Simulation summary

## Ba2OsAlS6 [Fm-3m]
LDA results
N(E) within ~0.2 eV of EF: 0.776 states/eV per atom